Calculated properties

## L11 NiCu(11-20), 8.6 Å film
DFT (PBEsol) results
average DOS within approximately ±0.2 eV of the Fermi level: 1.102 states/eV per atom
largest on-site spin moment: 0.374 μ_B

## monoclinic PdNi5(100) (C2/m, No. 12), 18.6 Å film
DFT (PBE) results
average DOS within approximately ±0.2 eV of the Fermi level: 1.764 states/eV per atom
spin polarisation near the Fermi level: -80.99 %
largest on-site spin moment: 0.768 μ_B

## Ni2GeSi, slab cut parallel to the (100) plane, about 9 Å thick
DFT (r2SCAN) results
average DOS within approximately ±0.2 eV of the Fermi level: 0.334 states/eV per atom

## Hf2PtCu (P4/mmm), (110) surface, 9.4 Å film
RPBE results
average DOS within approximately ±0.2 eV of the Fermi level: 0.957 states/eV per atom

## Hf2Ga (I4/mcm), (101) surface, 8.3 Å film
DFT (PBE) results
average DOS within approximately ±0.2 eV of the Fermi level: 0.972 states/eV per atom

## tetragonal GaBi(100) (P4/nmm, No. 129), 9.3 Å film
BLYP results
average DOS within approximately ±0.2 eV of the Fermi level: 0.446 states/eV per atom

## monoclinic GaAlSb2(010) (Cm, No. 8), 5.5 Å film
DFT (PBEsol) results
average DOS within approximately ±0.2 eV of the Fermi level: 0.271 states/eV per atom

## CoIr2 (P-3m1)
RPBE results
average DOS within approximately ±0.2 eV of the Fermi level: 1.060 states/eV per atom
Fermi-surface average of vF: 4.655 10⁵ m/s
spin polarisation near the Fermi level: -16.00 %
largest on-site spin moment: 1.470 μ_B

## monoclinic Zr2PtNi (P21/m, No. 11)
DFT (PBE) results
average DOS within approximately ±0.2 eV of the Fermi level: 0.631 states/eV per atom

## rock-salt NbC(001) (Fm-3m, No. 225), 11.1 Å film
LDA+SOC results
average DOS within approximately ±0.2 eV of the Fermi level: 0.373 states/eV per atom

## NiAs-type CrSb(11-20), 5.9 Å film
DFT (PBE) results
average DOS within approximately ±0.2 eV of the Fermi level: 0.540 states/eV per atom
spin polarisation near the Fermi level: 40.24 %
largest on-site spin moment: 3.884 μ_B

## orthorhombic NbMo2(100) (Fmmm, No. 69), 4.8 Å film
WC results
average DOS within approximately ±0.2 eV of the Fermi level: 1.313 states/eV per atom

## GaAl5As6 (C2/m), (100) surface, 13.4 Å film
DFT-LDA results
remark: doubtful
average DOS within approximately ±0.2 eV of the Fermi level: 0.264 states/eV per atom

## CoAuTl2Al2 (R-3m), (11-20) surface, 4.2 Å film
DFT (PBE) results
remark: doubtful
average DOS within approximately ±0.2 eV of the Fermi level: 0.759 states/eV per atom

## monoclinic TiGeSi(001) (P2/c, No. 13), 6.1 Å film
DFT-LDA results
average DOS within approximately ±0.2 eV of the Fermi level: 0.718 states/eV per atom

## monoclinic BaN2(010) (C2/c, No. 15), 6.5 Å film
DFT (PBEsol) results
average DOS within approximately ±0.2 eV of the Fermi level: 0.548 states/eV per atom

## ZrTi2O (Cmmm)
DFT (PBE) results
average DOS within approximately ±0.2 eV of the Fermi level: 0.651 states/eV per atom
Fermi-surface average of vF: 2.862 10⁵ m/s

## NiFe (C2/m)
DFT (PBE) results
average DOS within approximately ±0.2 eV of the Fermi level: 0.869 states/eV per atom
Fermi-surface average of vF: 3.031 10⁵ m/s
spin polarisation near the Fermi level: -62.66 %
largest on-site spin moment: 2.628 μ_B
measured: Fe0.5Ni0.5 (alloy, Fm-3m): ordered moment 2.54 μB (single crystal, for Fe, 300 K, disordered, neutron scattering)

## monoclinic Ni2Ag3 (C2/m, No. 12)
DFT (PBEsol) results
remark: doubtful
average DOS within approximately ±0.2 eV of the Fermi level: 0.793 states/eV per atom
spin polarisation near the Fermi level: -36.45 %

## WC-type NbN (P-6m2), (11-20) surface, 14.8 Å film
DFT (r2SCAN) results
average DOS within approximately ±0.2 eV of the Fermi level: 0.329 states/eV per atom

## W3Mo2, slab cut parallel to the (100) plane, about 13 Å thick ({211} on the underlying cubic axes), with Ta for the outermost W
WC results
average DOS within approximately ±0.2 eV of the Fermi level: 0.724 states/eV per atom

## WMo (Cmmm), (100) surface, 11.0 Å film
DFT (PBEsol) results
average DOS within approximately ±0.2 eV of the Fermi level: 0.872 states/eV per atom

## trigonal WTiN2(10-10) (P-3m1, No. 164), 9.9 Å film
DFT (PBE) results
average DOS within approximately ±0.2 eV of the Fermi level: 0.372 states/eV per atom

## Nb2CN (R-3m), (11-20) surface, 7.9 Å film
DFT (r2SCAN) results
average DOS within approximately ±0.2 eV of the Fermi level: 0.357 states/eV per atom

## Heusler MnNi2Sn
DFT (PBE) results
average DOS within approximately ±0.2 eV of the Fermi level: 0.656 states/eV per atom
Fermi-surface average of vF: 4.433 10⁵ m/s
spin polarisation near the Fermi level: -28.61 %
largest on-site spin moment: 3.467 μ_B

## orthorhombic Si9C(100) (Imm2, No. 44), 7.3 Å film
DFT (PBEsol) results
average DOS within approximately ±0.2 eV of the Fermi level: 0.260 states/eV per atom

## monoclinic GeSSe (P2/m, No. 10), two-dimensional crystal, 3 layers
PBE+D3 results
remark: doubtful
average DOS within approximately ±0.2 eV of the Fermi level: 0.107 states/eV per atom

## Ru2Ir (Immm), (100) surface, 5.4 Å film
RPBE results
average DOS within approximately ±0.2 eV of the Fermi level: 1.316 states/eV per atom

## Nb, slab cut parallel to the (110) plane, about 12 Å thick, with Fe for the outermost Nb
DFT (PBEsol) results
average DOS within approximately ±0.2 eV of the Fermi level: 1.458 states/eV per atom
spin polarisation near the Fermi level: -30.93 %
largest on-site spin moment: 2.462 μ_B

## gamma-TiAl (P4/mmm), (110) surface, 12.0 Å film
WC results
average DOS within approximately ±0.2 eV of the Fermi level: 0.945 states/eV per atom

## tetragonal BaCuSbF(100) (P4/nmm, No. 129), 6.8 Å film
DFT (PBE) results
average DOS within approximately ±0.2 eV of the Fermi level: 0.611 states/eV per atom

## Pd2GeSi (Pmn21), (100) surface, 3.5 Å film
DFT (PBEsol) results
average DOS within approximately ±0.2 eV of the Fermi level: 0.431 states/eV per atom